Simulation summary

Task: estimate the r2SCAN ΔSCF on r2SCAN+rVV10 geometries result for an N atom (in C8H23N2Si; bonded to H, 2 C and Si; donating an H bond to O) of reacted SiH2(NEt2)2 (turned into C8H23N2Si (with H from the slab, on Ga and O)) on InGaZnO₄ (amorphous, 6.9 surface OH per nm²) (0.43 nm⁻² coverage) (remark: not checked against measurements; one small patch, and a learned potential made the glass; the surface is metastable, as it has a lower form; other products may be lower).
Answer: ΔBE(N 1s) relative to N bonded to 2 C and Si in vapor-phase SiH2(NEt2)2 0.85 eV, initial-state part of the N 1s shift (relative to N bonded to 2 C and Si in gaseous SiH2(NEt2)2) 1.65 eV and final-state (screening) part of the N 1s shift (relative to N bonded to 2 C and Si in gaseous SiH2(NEt2)2) -0.80 eV

Q: What does hybrid DFT (HSE06) give for O vacancy with added S near the amorphous La₂O₃/amorphous SiO₂ interface (1.8 Å into the a-La₂O₃ from interface 1) (remark: one site in one model; its depth differs with its charge)?
A: The net spin magnetic moment in charge state -1 is 1 μB, the shortest interatomic distance from the S atom to a bonded neighbour, La, charge state -1 is 2.950 Å, the net atomic charge on the S atom from IAO population analysis, charge state -1 is -0.60 e and the highest Hirshfeld atomic spin density, on La, q = -1 is 0.34 μB.

Q: What does r2SCAN-D4/SMD//B3LYP-D4 give for the oxidation of the Si-C linkage of Si(OH)₂F-CH₂SiH₃ (a SiC or SiCO cluster model) by H₂SO₅ in aqueous solution (microsolvated by 3 additional waters, 1 M etchant with its components preassociated, oxidation via a stepwise route) (remark: this method missed its lab check; the change with temperature is unreliable)?
A: The log₁₀(k_TST/s⁻¹) per bond (80 °C, [preassociated etchant] = 1 M) is -0.9 and the log₁₀(k_TST/s⁻¹) per bond (130 °C, [preassociated etchant] = 1 M) is -0.5.

Q: What does r2SCAN on HSE06 geometries give for the Nb_Zr–v_O center in baddeleyite (zirconium(IV) oxide) (charge -2, spin 1/2, on the O site with 4 Zr at a mean 2.21 Å, about C1 symmetry, nucleus: Zr with 7 O at 2.05 to 2.28 Å, 3.47 Å from the atom with the most spin)?
A: The Voronoi spin population of the atom is 0.002 electrons.

Q: What does RPBE on rescaled r2SCAN geometries give for a suspended (112̄0)-oriented film, 0.41 nm in thickness, of Al₃Cu₂ (P3̄m1) (2-layer slab) (remark: not checked against measurements)?
A: The E − E_bulk per atom at 0 K is 0.395 eV atom⁻¹ and the energy relative to bulk, normalised to the nominal surface area (T = 0 K) is 0.86 J/m².

Task: estimate the DFT (r2SCAN) result for an O atom (bonded to 3 In and 1 Zn; 2.96 Å from the defect) at an O vacancy holding one H (charge -1; as H on metal; the missing O was bonded to 3 In; nearest metals In at 1.7 Å, In at 1.9 Å, In at 2.3 Å, Zn at 3.0 Å and In at 3.8 Å) in amorphous ternary oxide containing indium and zinc in a mole ratio of 5 to 1 (remark: not checked against measurements; a learned potential made the glass; it may ionize in a larger cell; metals trap two of the electrons, and in HSE06 such forms are almost never as stable as charge +1; without the cell's charged background, about 0.2 eV higher per unit of positive charge; with the core hole its sign may differ).
Answer: initial-state O 1s core-level binding energy shift relative to the O average in the defect-free film -0.08 eV and O 1s binding energy shift without final-state effects, relative to the same atom in the absence of the defect -0.02 eV

Q: What does r2SCAN+rVV10 give for the reaction O-H* + O-Ti(NMe2)3* → (O)2Ti(NMe2)2* + HNMe2 (later ligand exchange; following O-H* + Ti(NMe2)4 → O-Ti(NMe2)3* + HNMe2; the grafted Ti is bonded to one O of the surface) on dimerized silicon (100)-(2×1) whose dimers each carry one hydrogen atom and one OH group, the latter always on the same side of the row (A_cell = 1.18 nm²) (remark: this method missed its lab check on barriers; may be largely strain; the saddle covers only part of the step)?
A: The reaction barrier is 0.26 eV, the reverse activation energy relative to the adsorbed products is 0.76 eV and the overall barrier Eb (biggest climb from any state to a downstream state, up to and including desorption) is 0.50 eV.

Task: estimate the RPBE//rev-vdW-DF2 result for an adlayer of atomic P on Al/Cu-terminated η2-CuAl(001) (axes b < c < a) (1.23 nm² cell) (remark: not checked against measurements; the surface itself rearranges; may be far too high, as forms that rebuild the surface were set aside).
Answer: mean formation energy per adsorbate at 10.6 per nm², against PH₃(g) and H₂(g) -0.21 eV and mean formation energy per adsorbate at 13.0 per nm², against PH₃(g) and H₂(g) -0.09 eV